a-InGaZnO (In:Ga:Zn = 4:1:1), O atom (bonded to 3 In; 2.63 Å from the defect) at interstitial H (charge -1; as H on metal; nearest metals In at 1.9 Å, In at 2.0 Å, In at 2.7 Å, In at 2.9 Å and In at 3.5 Å) / r2SCAN (remark: such values missed their lab check; a learned potential made the glass; usually not the lowest form at this charge) / ¹⁷O QCC (C_Q) 3.83 MHz / electric-field-gradient (EFG) asymmetry η 0.73
a-InGaZnO (In:Ga:Zn = 1:3:6), O atom (bonded to 1 Ga and 2 Zn at 1.82 to 1.93 Å), defect-free, quenched sample 7 / HSE06 on r2SCAN geometries (remark: such values missed their lab check; a learned potential made the glass) / ¹⁷O QCC (C_Q) 5.27 MHz
a-InGaZnO (In:Ga:Zn = 2:3:1), O atom (neighbours Ga at 1.92 Å (which has 4 O), Ga at 1.93 Å (4 O), Zn at 2.22 Å (4 O), Zn at 2.25 Å (4 O); 1.72 Å from the defect) at an O vacancy (charge +2; the missing O was bonded to 2 Ga and 1 Zn; nearest metals Ga at 2.0 Å, Zn at 2.1 Å, Zn at 2.7 Å, Ga at 3.2 Å and Ga at 3.2 Å) / HSE06 on r2SCAN geometries (remark: such values missed their lab check; a learned potential made the glass; includes a lasting rearrangement of the glass) / ¹⁷O QCC (C_Q) 3.22 MHz / electric-field-gradient (EFG) asymmetry η 0.35
a-InGaZnO (In:Ga:Zn = 5:1:3), O atom (bonded to 3 In and 1 Zn; 3.43 Å from the defect) at two interstitial H from a split H2 (charge 0; as one H on metal and a hydroxyl; the metals nearest to either H are Zn at 1.7 Å, Zn at 2.0 Å, In at 2.5 Å, In at 2.6 Å and In at 2.6 Å) / HSE06 on r2SCAN geometries (remark: such values missed their lab check; a learned potential made the glass) / ¹⁷O QCC (C_Q) 1.95 MHz
a-InGaZnO (In:Ga:Zn = 2:1:3), O atom (bonded to 1 In and 3 Zn at 1.93 to 2.48 Å), defect-free, quenched sample 6 / HSE06 on r2SCAN geometries (remark: such values missed their lab check; a learned potential made the glass; the sign means little, as η is near 1) / ¹⁷O QCC (C_Q) 2.66 MHz
Ga-Zn-O in the amorphous phase (Ga:Zn at. ratio 1:1), O atom (bonded to 1 Ga and 3 Zn; 3.68 Å from the defect) at an O vacancy with one H 2.2 Å away (charge -1; as H on metal; the missing O was bonded to 1 Ga and 3 Zn; the metals nearest to the vacant site are Ga at 1.5 Å, Zn at 1.7 Å, Zn at 1.8 Å, Zn at 2.0 Å and Ga at 3.3 Å) / LAK on r2SCAN geometries (remark: such values missed their lab check; a learned potential made the glass; metals trap two of the electrons) / ¹⁷O QCC (C_Q) 1.71 MHz
In-Ga-O in the amorphous phase (In:Ga at. ratio 1:1), O atom (bonded to 1 In and 2 Ga; 3.41 Å from the defect) at an O vacancy (charge 0; the missing O was bonded to 3 Ga; nearest metals Ga at 1.4 Å, Ga at 1.9 Å, Ga at 2.3 Å, In at 3.4 Å and Ga at 3.7 Å) / r2SCAN (remark: such values missed their lab check; a learned potential made the glass) / ¹⁷O QCC (C_Q) 5.92 MHz / electric-field-gradient (EFG) asymmetry η 0.17
a-InGaZnO (In:Ga:Zn = 1:2:1), O atom (bonded to 2 Ga and 1 Zn; 3.24 Å from the defect) at an O vacancy with one H 3.5 Å away (charge -1; as H on metal; the missing O was bonded to 1 In and 2 Ga; the metals nearest to the vacant site are In at 1.5 Å, Ga at 1.7 Å, In at 2.6 Å, Ga at 2.9 Å and Ga at 3.2 Å) / HSE06 on r2SCAN geometries (remark: such values missed their lab check; a learned potential made the glass; metals trap two of the electrons, and in HSE06 such forms are almost never as stable as charge +1) / ¹⁷O QCC (C_Q) 4.02 MHz
amorphous Ga-Zn oxide (Ga:Zn = 1:2), O atom (bonded to 1 Ga and 2 Zn at 1.83 to 1.99 Å), defect-free, quenched sample 7 / HSE06 on r2SCAN geometries (remark: such values missed their lab check; a learned potential made the glass) / ¹⁷O QCC (C_Q) 3.97 MHz
a-InGaZnO (In:Ga:Zn = 3:2:1), O atom (bonded to 1 In and 2 Ga; 2.92 Å from the defect) at an O vacancy holding two H (charge 0; as two H on metals; the missing O was bonded to 1 In and 2 Ga; nearest metals Ga at 2.1 Å, In at 2.1 Å, Ga at 2.4 Å, Ga at 3.2 Å and In at 3.7 Å) / HSE06 on r2SCAN geometries (remark: such values missed their lab check; a learned potential made the glass) / ¹⁷O QCC (C_Q) 5.49 MHz
In-Ga-O in the amorphous phase (In:Ga at. ratio 2:1), O atom (bonded to 3 In and 1 Ga; 3.58 Å from the defect) at interstitial H (charge -1; as a hydroxyl; nearest metals Ga at 2.5 Å, In at 2.6 Å, In at 2.7 Å, Ga at 2.8 Å and In at 3.5 Å) / HSE06 on r2SCAN geometries (remark: such values missed their lab check; a learned potential made the glass; it may ionize in a larger cell; metals trap two of the electrons, and in HSE06 such forms are almost never as stable as charge +1) / ¹⁷O QCC (C_Q) 3.76 MHz
In-Zn-O in the amorphous phase (In:Zn at. ratio 1:3), O atom (bonded to 1 In and 3 Zn; 2.97 Å from the defect) at an O vacancy (charge 0; the missing O was bonded to 1 In and 3 Zn; nearest metals In at 1.7 Å, Zn at 1.8 Å, Zn at 2.1 Å, Zn at 2.5 Å and In at 3.3 Å) / LAK on r2SCAN geometries (remark: such values missed their lab check; a learned potential made the glass; it may ionize in a larger cell) / ¹⁷O QCC (C_Q) 4.24 MHz
amorphous In-Zn oxide (In:Zn = 1:5), O atom (bonded to 1 In and 2 Zn at 1.90 to 2.15 Å), defect-free, quenched sample 6 / HSE06 on r2SCAN geometries (remark: such values missed their lab check; a learned potential made the glass) / ¹⁷O QCC (C_Q) 4.63 MHz
In-Zn-O in the amorphous phase (In:Zn at. ratio 5:1), O atom (bonded to 3 In and 1 Zn; 3.93 Å from the defect) at an O vacancy holding one H (charge +1; as H on metal; the missing O was bonded to 4 In; nearest metals In at 2.0 Å, In at 2.4 Å, In at 2.4 Å, In at 2.9 Å and In at 3.4 Å) / HSE06 on r2SCAN geometries (remark: such values missed their lab check; a learned potential made the glass) / ¹⁷O QCC (C_Q) -1.81 MHz
In-Ga-O in the amorphous phase (In:Ga at. ratio 1:2), O atom (bonded to 3 Ga; 3.46 Å from the defect) at interstitial H (charge +1; as a hydroxyl; nearest metals Ga at 2.3 Å, In at 2.7 Å, Ga at 3.1 Å, In at 3.3 Å and Ga at 3.3 Å) / HSE06 on r2SCAN geometries (remark: such values missed their lab check; a learned potential made the glass) / ¹⁷O QCC (C_Q) 5.46 MHz
amorphous In-Zn oxide (In:Zn = 2:1), O atom (bonded to 2 In and 2 Zn; 2.72 Å from the defect) at an O vacancy holding one H (charge -1; as H on metal; the missing O was bonded to 4 In; nearest metals In at 2.0 Å, In at 2.2 Å, In at 2.3 Å, In at 2.6 Å and Zn at 3.5 Å) / LAK on r2SCAN geometries (remark: such values missed their lab check; a learned potential made the glass; it may ionize in a larger cell; metals trap two of the electrons, and in HSE06 such forms are almost never as stable as charge +1) / ¹⁷O QCC (C_Q) 3.65 MHz